Calculations on the point defect Hᵢ in sinoite (Si₂N₂O) (charge -1, C1 symmetry, local vibrational mode: the highest of 2, mainly a stretch of Si-H) with r2SCAN meta-GGA (remark: the neighbours' giving way would lower it by roughly 2%) yield a 1D anharmonic fundamental frequency along this mode of 1939 1/cm, an anharmonic wavenumber of the first overtone of 3833 1/cm, an anharmonic fundamental wavenumber with deuterium substituted for hydrogen of 1401 1/cm, an anharmonic H/D frequency ratio of 1.384 and a relative frequency shift due to anharmonicity Δν_anh/ν_harm of -2.5 %.
Calculations on interstitial H in alpha-quartz SiO2 [P3221] (charge -1, C1 symmetry, local vibrational mode: the highest of 3, mainly a stretch of Si-H) with r2SCAN meta-GGA (remark: the neighbours' giving way would lower it by roughly 1%) yield a 1D anharmonic fundamental frequency along this mode of 1985 1/cm, an anharmonic wavenumber of the first overtone of 3915 1/cm, an anharmonic fundamental wavenumber with deuterium substituted for hydrogen of 1439 1/cm, an anharmonic H/D frequency ratio of 1.379 and a relative frequency shift due to anharmonicity Δν_anh/ν_harm of -2.9 %.
Calculations on interstitial H in h-BN [P63/mmc] (at the measured lattice, charge +1, C3v symmetry, local vibrational mode: the only one, mainly a stretch of N-H) with r2SCAN meta-GGA yield a 1D anharmonic fundamental frequency along this mode of 2989 1/cm, an anharmonic wavenumber of the first overtone of 5783 1/cm, an anharmonic fundamental wavenumber with deuterium substituted for hydrogen of 2215 1/cm, an anharmonic H/D frequency ratio of 1.350 and a relative frequency shift due to anharmonicity Δν_anh/ν_harm of -5.8 %.
Calculations on the Hᵢ–V_{Hf} complex in o-HfO₂ [Pca2₁] (charge -3, C1 symmetry, local vibrational mode: the highest of 2, mainly a stretch of O-H) with r2SCAN meta-GGA yield a 1D anharmonic fundamental frequency along this mode of 3543 1/cm, an anharmonic wavenumber of the first overtone of 6920 1/cm, an anharmonic fundamental wavenumber with deuterium substituted for hydrogen of 2612 1/cm, an anharmonic H/D frequency ratio of 1.357 and a relative frequency shift due to anharmonicity Δν_anh/ν_harm of -4.4 %.
With r2SCAN meta-GGA, we obtain for the Hᵢ–Si_{N} complex in beta-Si₃N₄ [P6₃/m] (charge 0, C1 but nearly Cs symmetry, local vibrational mode: the highest of 2, mainly a stretch of Si-H) a 1D anharmonic fundamental frequency along this mode of 2196 1/cm, an anharmonic wavenumber of the first overtone of 4334 1/cm, an anharmonic fundamental wavenumber with deuterium substituted for hydrogen of 1590 1/cm, an anharmonic H/D frequency ratio of 1.381 and a relative frequency shift due to anharmonicity Δν_anh/ν_harm of -2.7 %.
With r2SCAN meta-GGA, we obtain for the Hᵢ–Cᵢ complex in 4H-SiC (4H polytype, charge -1, C1 symmetry, local vibrational mode: the highest of 7 found about its light atoms, mainly a stretch of C-H) (remark: further local modes may be missing) a 1D anharmonic fundamental frequency along this mode of 2821 1/cm, an anharmonic wavenumber of the first overtone of 5482 1/cm, an anharmonic fundamental wavenumber with deuterium substituted for hydrogen of 2096 1/cm, an anharmonic H/D frequency ratio of 1.346 and a relative frequency shift due to anharmonicity Δν_anh/ν_harm of -5.3 %.
With r2SCAN meta-GGA, we obtain for a vacancy of Hf next to interstitial H in HfZrO4 [Pc] (polar orthorhombic phase, Hf and Zr in alternate (001) planes, charge -3, C1 symmetry, local vibrational mode: the highest of 2, mainly a stretch of O-H) a 1D anharmonic fundamental frequency along this mode of 3550 1/cm, an anharmonic wavenumber of the first overtone of 6936 1/cm, an anharmonic fundamental wavenumber with deuterium substituted for hydrogen of 2617 1/cm, an anharmonic H/D frequency ratio of 1.357 and a relative frequency shift due to anharmonicity Δν_anh/ν_harm of -4.3 %.
Calculations on the Hᵢ–P_{Ge} complex in Ge (at the measured lattice, charge 0, C3v symmetry, local vibrational mode: the highest of 4, mainly a stretch of Ge-H) with r2SCAN meta-GGA (remark: the structure may be metastable in r2SCAN; the neighbours' giving way would lower it by roughly 1%) yield a 1D anharmonic fundamental frequency along this mode of 1677 1/cm, an anharmonic wavenumber of the first overtone of 3269 1/cm, an anharmonic fundamental wavenumber with deuterium substituted for hydrogen of 1209 1/cm, an anharmonic H/D frequency ratio of 1.387 and a relative frequency shift due to anharmonicity Δν_anh/ν_harm of -5.0 %.
Calculations on the Hᵢ–V_{Si} complex in zincblende Si₀.₅Ge₀.₅ (an ordered alloy, charge 0, Cs symmetry, local vibrational mode: the highest of 3, mainly a stretch of Ge-H) with r2SCAN meta-GGA (remark: a nearby empty level may soften the modes too much) yield a 1D anharmonic fundamental frequency along this mode of 1943 1/cm, an anharmonic wavenumber of the first overtone of 3762 1/cm, an anharmonic fundamental wavenumber with deuterium substituted for hydrogen of 1406 1/cm, an anharmonic H/D frequency ratio of 1.382 and a relative frequency shift due to anharmonicity Δν_anh/ν_harm of -5.2 %.
With r2SCAN meta-GGA, we obtain for the Hᵢ–V_{Sn} complex in rutile SnO₂ [P4₂/mnm] (charge -3, C1 but nearly Cs symmetry, local vibrational mode: the highest of 3 found about its light atoms, mainly a stretch of O-H) (remark: further local modes may be missing) a 1D anharmonic fundamental frequency along this mode of 3313 1/cm, an anharmonic wavenumber of the first overtone of 6435 1/cm, an anharmonic fundamental wavenumber with deuterium substituted for hydrogen of 2450 1/cm, an anharmonic H/D frequency ratio of 1.353 and a relative frequency shift due to anharmonicity Δν_anh/ν_harm of -5.3 %.
Calculations on the Hᵢ–Li_{Ga} complex in beta-Ga₂O₃ (charge +1, at a 4-fold site of Ga, Cs symmetry, local vibrational mode: the highest of 2 found about its light atoms, mainly a stretch of O-H) with r2SCAN meta-GGA (remark: further local modes may be missing) yield a 1D anharmonic fundamental frequency along this mode of 3484 1/cm, an anharmonic wavenumber of the first overtone of 6790 1/cm, an anharmonic fundamental wavenumber with deuterium substituted for hydrogen of 2570 1/cm, an anharmonic H/D frequency ratio of 1.356 and a relative frequency shift due to anharmonicity Δν_anh/ν_harm of -4.7 %.
With r2SCAN meta-GGA, we obtain for Au on Si's site next to interstitial H in diamond cubic Si [Fd-3m] (charge -1, C1 but nearly Cs symmetry, local vibrational mode: the only one, mainly a stretch of Au-H) a 1D anharmonic fundamental frequency along this mode of 1823 1/cm, an anharmonic wavenumber of the first overtone of 3540 1/cm, an anharmonic fundamental wavenumber with deuterium substituted for hydrogen of 1313 1/cm, an anharmonic H/D frequency ratio of 1.388 and a relative frequency shift due to anharmonicity Δν_anh/ν_harm of -5.2 %.
With r2SCAN meta-GGA, we obtain for the Hᵢ–Hᵢ complex in cubic Cu₂O [Pn-3m] (charge 0, C1 symmetry, local vibrational mode: the highest of 6 found about its light atoms, mainly a stretch of O-H) (remark: the structure may be metastable in r2SCAN; the defect has a further local mode, which wasn't calculated; the neighbours' giving way would lower it by roughly 1%) a 1D anharmonic fundamental frequency along this mode of 3095 1/cm, an anharmonic wavenumber of the first overtone of 5880 1/cm, an anharmonic fundamental wavenumber with deuterium substituted for hydrogen of 2311 1/cm, an anharmonic H/D frequency ratio of 1.339 and a relative frequency shift due to anharmonicity Δν_anh/ν_harm of -8.2 %.
With r2SCAN meta-GGA, we obtain for Fe on Ga's site next to interstitial H in wurtzite GaN [P63mc] (charge 0, Cs symmetry, local vibrational mode: the highest of 4, mainly a stretch of N-H) a 1D anharmonic fundamental frequency along this mode of 2986 1/cm, an anharmonic wavenumber of the first overtone of 5822 1/cm, an anharmonic fundamental wavenumber with deuterium substituted for hydrogen of 2206 1/cm, an anharmonic H/D frequency ratio of 1.353 and a relative frequency shift due to anharmonicity Δν_anh/ν_harm of -5.5 %.
With r2SCAN meta-GGA, we obtain for the Hᵢ–B_{Be} complex in wurtzite BeO (charge -2, C1 symmetry, local vibrational mode: the highest of 3, mainly a stretch of B-H) a 1D anharmonic fundamental frequency along this mode of 2944 1/cm, an anharmonic wavenumber of the first overtone of 5814 1/cm, an anharmonic fundamental wavenumber with deuterium substituted for hydrogen of 2178 1/cm, an anharmonic H/D frequency ratio of 1.352 and a relative frequency shift due to anharmonicity Δν_anh/ν_harm of -2.4 %.
Calculations on F on O's site next to interstitial H in ZrSiO4 [I41/amd] (charge -1, C1 symmetry, local vibrational mode: the highest of 4, mainly a stretch of Si-H) with r2SCAN meta-GGA (remark: a nearby empty level may soften the modes too much) yield a 1D anharmonic fundamental frequency along this mode of 2217 1/cm, an anharmonic wavenumber of the first overtone of 4374 1/cm, an anharmonic fundamental wavenumber with deuterium substituted for hydrogen of 1606 1/cm, an anharmonic H/D frequency ratio of 1.380 and a relative frequency shift due to anharmonicity Δν_anh/ν_harm of -2.7 %.